Calculated properties

MACE-MPA-0 (machine-learned potential) run on monoclinic Zr2O2STe [#4] (remark: without LO-TO splitting) finished: top zone-centre optical mode = 475 cm⁻¹
PBEsol run on orthorhombic ZrTiSi2 [#26] (remark: without LO-TO splitting) finished: top zone-centre optical mode = 437 cm⁻¹
PET-MAD-S 1.6 (machine-learned potential) run on orthorhombic Th2SiGe [#26] (remark: without LO-TO splitting) finished: top zone-centre optical mode = 282 cm⁻¹
PET-OMat-S (machine-learned potential) run on tetragonal Mn2ZnAl [#123] (remark: without LO-TO splitting) finished: top zone-centre optical mode = 312 cm⁻¹
PET-OMAD-S (machine-learned potential) run on tetragonal AlSnN2Br [#119] (remark: without LO-TO splitting) finished: top zone-centre optical mode = 827 cm⁻¹
PBEsol run on trigonal CoNi2 [#164] (remark: without LO-TO splitting) finished: top zone-centre optical mode = 282 cm⁻¹
PBE+D3(BJ) run on rhombohedral LuTlAsCl [#160] (remark: without LO-TO splitting) finished: top zone-centre optical mode = 194 cm⁻¹
PBE run on Y2Sc3N5 [Immm] (remark: without LO-TO splitting) finished: top zone-centre optical mode = 611 cm⁻¹
MACE-MPA-0 (machine-learned potential) run on monoclinic SiCO4 [#9] (remark: without LO-TO splitting) finished: top zone-centre optical mode = 1194 cm⁻¹
PET-OMat-S (machine-learned potential) run on Ti2BC [P21/m] (remark: without LO-TO splitting) finished: top zone-centre optical mode = 745 cm⁻¹
SevenNet-0 (machine-learned potential) run on trigonal Pb3S2Se [#164] (remark: without LO-TO splitting) finished: top zone-centre optical mode = 221 cm⁻¹
PBEsol run on Co2PtAl [I4/mmm] (remark: without LO-TO splitting) finished: top zone-centre optical mode = 311 cm⁻¹
MACE-MPA-0 (machine-learned potential) run on trigonal Al5GaN6 [#157] (remark: without LO-TO splitting) finished: top zone-centre optical mode = 717 cm⁻¹
MACE-MPA-0 (machine-learned potential) run on BaLa2ZrO6 [P21/c] (remark: without LO-TO splitting) finished: top zone-centre optical mode = 622 cm⁻¹
LDA run on monoclinic CdZnCl2Br2 [#8] (remark: without LO-TO splitting) finished: top zone-centre optical mode = 239 cm⁻¹
SevenNet-0 (machine-learned potential) run on monoclinic CrPAs [#12] (remark: doubtful: it relaxed to a cell whose proportions differ from the given one's by over 8%; without LO-TO splitting) finished: top zone-centre optical mode = 442 cm⁻¹
PET-OMat-S (machine-learned potential) run on orthorhombic Fe2GaN3 [#44] (remark: without LO-TO splitting) finished: top zone-centre optical mode = 609 cm⁻¹
PBEsol run on rhombohedral BeGeAs2 [#160] (remark: without LO-TO splitting) finished: top zone-centre optical mode = 530 cm⁻¹
SevenNet-l3i5 (machine-learned potential) run on InAlO3 [R3c] (remark: without LO-TO splitting) finished: top zone-centre optical mode = 669 cm⁻¹
PBEsol run on rhombohedral Ga5PAs4 [#160] (remark: without LO-TO splitting) finished: top zone-centre optical mode = 357 cm⁻¹
PBE run on TiTaW2 [Cmm2] (remark: without LO-TO splitting) finished: top zone-centre optical mode = 218 cm⁻¹
SevenNet-l3i5 (machine-learned potential) run on IrCoSi2 [P21] (remark: without LO-TO splitting) finished: top zone-centre optical mode = 365 cm⁻¹
PET-OMAD-S (machine-learned potential) run on AgCuZn3 [P3m1] (remark: without LO-TO splitting) finished: top zone-centre optical mode = 238 cm⁻¹
PET-OMat-S (machine-learned potential) run on monoclinic PdAu4 [#12] (remark: without LO-TO splitting) finished: top zone-centre optical mode = 157 cm⁻¹
PET-MAD-S 1.6 (machine-learned potential) run on AgCuSnSe3 [Cm] (remark: without LO-TO splitting) finished: top zone-centre optical mode = 230 cm⁻¹
PBEsol run on tetragonal LiCaMg2 [#123] (remark: without LO-TO splitting) finished: top zone-centre optical mode = 323 cm⁻¹
PET-OMat-S (machine-learned potential) run on tetragonal NiIn2 [#140] (remark: without LO-TO splitting) finished: top zone-centre optical mode = 193 cm⁻¹
PBE run on hexagonal Ru3Cu [#187] (remark: without LO-TO splitting) finished: top zone-centre optical mode = 279 cm⁻¹
MACE-MPA-0 (machine-learned potential) run on Ga4AlP5 [R3m] (remark: without LO-TO splitting) finished: top zone-centre optical mode = 427 cm⁻¹
PBEsol run on hexagonal Ni2PAs [#187] (remark: without LO-TO splitting) finished: top zone-centre optical mode = 313 cm⁻¹
SevenNet-0 (machine-learned potential) run on tetragonal Zr2SnSiO8 [#119] (remark: without LO-TO splitting) finished: top zone-centre optical mode = 901 cm⁻¹
MACE-MPA-0 (machine-learned potential) run on RuCoAl2 [P4/mmm] (remark: without LO-TO splitting) finished: top zone-centre optical mode = 356 cm⁻¹